DFT results

| Compound | Space group | Case | Theory | Remark | Result | measured |
|---|---|---|---|---|---|---|
| Ni10SnP3 | P-3m1 | - | r2SCAN meta-GGA | - | mass density 8.33 g/cm3; E_compound − E_competing phases -10 meV atom⁻¹; cohesion energy 4.71 eV atom⁻¹; N(E_F) 0.32 per eV per atom | - |
| Ca2AuSi2(10-1) | C2/m | - | the study of adsorption in HSE06+D4 (starting from r2SCAN's structures) | - | ΔE_H* (HSE06+D4) -0.57 eV; CO adsorption energy (HSE06+D4) -1.34 eV; E_ads(H) − E_ads(CO) (HSE06+D4) 0.78 eV | - |
| CdInPS | Pmn2_1 | - | HSE06 hybrid DFT | - | computed direct band gap 1.57 eV | - |
| Ca4TeS3 | Pm-3m | - | r2SCAN meta-GGA | - | volume 25.6 Å^3/atom | - |
| Sr3ZnNb2O9 | P-3m1 | (0001) surface | r2SCAN meta-GGA | perhaps lowered by a distortion | specific surface energy 1.13 J m⁻² | - |
| Sc5Te4 | I4/m | (110) surface | r2SCAN meta-GGA | - | electron work function 3.17 eV | - |
| CaNi3Al2 | P6/mmm | - | r2SCAN meta-GGA | - | shear modulus G 71 GPa; Young's modulus of elasticity 178 GPa | - |
| V6IrGa | Pm-3 | (211) surface | r2SCAN meta-GGA | - | electron work function 4.26 eV | - |
| Co7ZnSi16 | Fm-3m | - | r2SCAN meta-GGA | - | total magnetic moment per atom 0.00 μB/atom | - |
| HgCd2Te3 | I-4m2 | - | r2SCAN+rVV10 | - | formation enthalpy -0.40 eV atom⁻¹ | - |
| TaB | Cmcm | - | r2SCAN+rVV10 | - | computed E_gap 0.00 eV | band gap = 0 eV (a metal, no gap) |
| MgNb15C8 | Cm | non-spin-polarized | r2SCAN meta-GGA | - | shear modulus G 75.6 GPa; Young's modulus of elasticity 203 GPa | - |
| PdGeSb(001) | Pbca | - | r2SCAN meta-GGA | - | r2SCAN molecular adsorption energy of H2S -0.38 eV | - |
| TiNb3C4 | R-3m | - | r2SCAN meta-GGA | - | Wulff-averaged surface energy 1.62 J m⁻²; Wulff area fraction of the main facet family 100 %; degree of flatness of the equilibrium particle shape 1; Wulff shape elongation 1; equilibrium crystal shape (ECS) sphericity Ψ 0.81; formation energy of a 5-nanometer particle -0.571 eV atom⁻¹ | - |
| In24NbAs7O56 | C2 | - | HSE06 hybrid DFT | - | computed E_gap 2.64 eV | - |
| Ga2Ge2O7 | P2_1/c | - | r2SCAN meta-GGA | - | ε_∞ (r2SCAN) 3.37 | - |